Computed values

Task: estimate the r²SCAN on r²SCAN+rVV10 geometries result for 2H-MoSe2 (P63/mmc) with Zr on 4.17% of the Mo sites (6.7×10²⁰ cm⁻³) (bulk layered crystal, periodic array of neutral dopants, at the undoped r2SCAN+rVV10 lattice, no spin-orbit coupling) (remark: not checked against measurements; the sampled k-points may miss some valleys).
Answer: Fermi energy measured down from the top of the valence band in the dopant-free host with as many holes and a uniform neutralizing background 0.399 eV

Task: estimate the LAK on r²SCAN geometries result for Cd-substituted GaP (F-43m, 3.12% Cd occupancy on the Ga site, 7.7×10²⁰ cm⁻³) (non-SOC calculation, ordered array of neutral impurities, host at its undoped r2SCAN lattice constants) (remark: not checked against measurements).
Answer: valence band maximum minus Fermi energy for the pristine crystal with an equal number of holes in the rigid-band picture 0.208 eV and electronic density of states at EF from the undoped band structure, held rigid with the same number of valence band holes 5.7e+21 per eV per cm³

Q: What does HSE06 on r²SCAN geometries give for GaSb (F-43m) at 6.25% Cd occupancy of the Ga site (1.1×10²¹ Cd atoms per cm³) (periodic doping, neutral charge state, lattice vectors held at pristine r2SCAN+rVV10 values, SOC off) (remark: not checked against measurements)?
A: The Fermi energy measured down from the top of the valence band in the dopant-free host with as many holes and a uniform neutralizing background is 0.388 eV.

Q: What does LAK on r²SCAN geometries give for SiGe (F-43m) with V on 6.25% of the Ge sites (1.5×10²¹ cm⁻³) (ordered alloy, periodic array of neutral dopants, at the undoped r2SCAN lattice, no spin-orbit coupling) (remark: not checked against measurements)?
A: The valence band maximum minus Fermi energy for the pristine crystal with an equal number of holes in the rigid-band picture is 0.442 eV and the electronic density of states at EF from the undoped band structure, held rigid with the same number of valence band holes is 5.6e+21 per eV per cm³.

Q: What does LAK on r²SCAN geometries give for GaAlAs2 (P-4m2) with C on 1.56% of the As sites (3.4×10²⁰ cm⁻³) (ordered alloy, periodic array of neutral dopants, at the undoped r2SCAN lattice, no spin-orbit coupling) (remark: not checked against measurements)?
A: The valence band maximum minus Fermi energy for the pristine crystal with an equal number of holes in the rigid-band picture is 0.120 eV and the electronic density of states at EF from the undoped band structure, held rigid with the same number of valence band holes is 4.6e+21 per eV per cm³.

Task: estimate the HSE06 on r²SCAN geometries result for zinc-doped germanium (Fd-3m) with a substitutional dopant concentration of 6.8×10²⁰ cm⁻³ (1.56 at.%) (periodic neutral impurities, r2SCAN lattice of the undoped host, spin-orbit coupling neglected, conduction band minimum taken at the L point) (remark: not checked against measurements).
Answer: valence band maximum minus Fermi energy for the pristine crystal with an equal number of holes in the rigid-band picture 0.489 eV and electronic density of states at EF from the undoped band structure, held rigid with the same number of valence band holes 4.7e+21 per eV per cm³

Task: estimate the r²SCAN result for GaAs (F-43m) with Sn on 6.25% of the As sites (1.4×10²¹ cm⁻³) (periodic array of neutral dopants, at the undoped r2SCAN lattice, no spin-orbit coupling) (remark: not checked against measurements).
Answer: valence band maximum minus Fermi energy for the pristine crystal with an equal number of holes in the rigid-band picture 0.348 eV and electronic density of states at EF from the undoped band structure, held rigid with the same number of valence band holes 6.4e+21 per eV per cm³

Q: What does HSE06 on r²SCAN geometries give for cubic BN (F-43m) with Be at 3.12% of the B positions and a dopant density of 2.7 × 10²¹ /cm³ (non-SOC calculation, ordered array of neutral impurities, host at its undoped r2SCAN lattice constants) (remark: not checked against measurements)?
A: The Fermi energy measured down from the top of the valence band in the dopant-free host with as many holes and a uniform neutralizing background is 0.348 eV.

Task: estimate the LAK on r²SCAN geometries result for Zn-substituted AlSb (F-43m, 3.12% Zn occupancy on the Al site, 5.4×10²⁰ cm⁻³) (periodic doping, neutral charge state, lattice vectors held at pristine r2SCAN+rVV10 values, SOC off) (remark: not checked against measurements).
Answer: VBM position above EF 0.172 eV and Fermi level position below the conduction band minimum 1.772 eV

Q: What does TASK on r²SCAN geometries give for AlSb (F-43m) at 6.25% Si occupancy of the Sb site (1.1×10²¹ Si atoms per cm³) (periodic doping, neutral charge state, lattice vectors held at pristine r2SCAN+rVV10 values, SOC off) (remark: not checked against measurements)?
A: The valence band maximum minus Fermi energy for the pristine crystal with an equal number of holes in the rigid-band picture is 0.283 eV and the electronic density of states at EF from the undoped band structure, held rigid with the same number of valence band holes is 5.9e+21 per eV per cm³.

Task: estimate the TASK on r²SCAN geometries result for Ca-substituted InSb (F-43m, 3.12% Ca occupancy on the In site, 4.5×10²⁰ cm⁻³) (periodic doping, neutral charge state, lattice vectors held at pristine r2SCAN+rVV10 values, SOC off) (remark: not checked against measurements).
Answer: valence band maximum minus Fermi energy for the pristine crystal with an equal number of holes in the rigid-band picture 0.210 eV and electronic density of states at EF from the undoped band structure, held rigid with the same number of valence band holes 3.4e+21 per eV per cm³

Q: What does LAK on r²SCAN geometries give for P-substituted ZnTe (F-43m, 1.56% P occupancy on the Te site, 2.8×10²⁰ cm⁻³) (periodic doping, neutral charge state, lattice vectors held at pristine r2SCAN+rVV10 values, SOC off) (remark: not checked against measurements)?
A: The Fermi energy measured down from the top of the valence band in the dopant-free host with as many holes and a uniform neutralizing background is 0.102 eV.

Task: estimate the LAK on r²SCAN+rVV10 geometries result for 2H-MoS2 (P63/mmc) with a substitutional Ta_Mo density of 5.8×10²⁰ cm⁻³ (3.12% of the Mo sublattice) (bulk layered host at its undoped r2SCAN+rVV10 lattice constants, regularly spaced neutral dopants, without spin-orbit effects) (remark: not checked against measurements).
Answer: Fermi energy measured down from the top of the valence band in the dopant-free host with as many holes and a uniform neutralizing background 0.323 eV

Task: estimate the HSE06 on r²SCAN+rVV10 geometries result for 2H-MoTe2 (P63/mmc) with a substitutional Ta_Mo density of 5.4×10²⁰ cm⁻³ (4.17% of the Mo sublattice) (bulk layered host at its undoped r2SCAN+rVV10 lattice constants, regularly spaced neutral dopants, without spin-orbit effects) (remark: not checked against measurements).
Answer: valence band maximum minus Fermi energy for the pristine crystal with an equal number of holes in the rigid-band picture 0.141 eV and electronic density of states at EF from the undoped band structure, held rigid with the same number of valence band holes 7.5e+21 per eV per cm³

Task: estimate the LAK on r²SCAN+rVV10 geometries result for 2H-WS2 (P63/mmc) with Sb on 1% of the S sites (3.7×10²⁰ cm⁻³) (bulk layered crystal, periodic array of neutral dopants, at the undoped r2SCAN+rVV10 lattice, no spin-orbit coupling) (remark: not checked against measurements).
Answer: VBM position above EF 0.255 eV and Fermi level position below the conduction band minimum 1.404 eV

Q: What does HSE06 on r²SCAN geometries give for AlSb (F-43m) at 6.25% Be occupancy of the Al site (1.1×10²¹ Be atoms per cm³) (periodic doping, neutral charge state, lattice vectors held at pristine r2SCAN+rVV10 values, SOC off) (remark: not checked against measurements)?
A: The VBM position above EF is 0.280 eV and the Fermi level position below the conduction band minimum is 1.966 eV.